RhTeBr, 2D sheet / DFT (PBEsol) / VBM depth below vacuum 5.34 eV
SrPtAuAl$_{5}$(100) surface (space group Imm2), 8.2 Å slab / r²SCAN+D3(BJ)-ATM / E$_{vac}$ − E$_{F}$ 4.17 eV
Pb$_{6}$SSe$_{3}$Te$_{2}$ (space group P4mm), neutral $\mathrm{Se_{Te}}$ defect (site 1 of 2), 24-atom supercell / MS-PBEl / calculated largest gap near E$_{F}$ 0.566 eV / calculated E$_{LUMO}$ − E$_{HOMO}$ 0.566 eV
CoPt2Cu (space group P4/mmm) / r2SCAN meta-GGA / electronic density of states near the Fermi level (within about 0.2 eV) 0.662 states/eV per atom / average band velocity magnitude at E$_{F}$ 4.864 10⁵ m/s / spin polarization near the Fermi level -49.50 % / maximum local spin moment 2.205 μ_B
Sc$_{3}$Zr$_{3}$MnBi$_{2}$ (space group P$\bar{6}$2m) / MACE-MPA-0 (machine-learned potential) / single-crystal elastic constant C44 44.28 GPa / highest Gamma-point phonon wavenumber of the calculated cell 201.5 cm⁻¹ / Poisson's ratio (Voigt–Reuss–Hill average) 0.256 / polycrystalline P-wave velocity 3.999 km/s / transverse wave speed c$_{T}$ in a polycrystalline solid 2.291 km/s / Debye temperature (elastic) 266.1 K
BaPt$_{3}$ (space group R$\bar{3}$m) / r²SCAN+SOC (remark: doubtful) / average band velocity magnitude at E$_{F}$ 4.978 10⁵ m/s
magnesium titanium trioxide(100) surface (space group P$\bar{1}$), 10.0 Å slab / HSE06 hybrid DFT / surface formation energy 0.81 J/m2
RbCuO$_{2}$(100) surface (space group Cmcm), 4.9 Å slab / HISS / electron affinity χ 1.03 eV